orthorhombic ordered Sn0.5Ge0.5C (space group Amm2, No. 38) was studied in DFT (LDA) (remark: doubtful: it includes the strain energy of another functional's geometry), where its GeC–SnC mixing energy (Cmmm endmembers as reference) equals 46.36 meV per atom.